DFT results

| formula | theory | remark | defect segregation energy with respect to bulk TaN (negative = bound) [eV] |
|---|---|---|---|
| diffusion of Cu_i along the (101̄2) twin interface in TaN (WC type) | r²SCAN | not checked against measurements | -5.22 |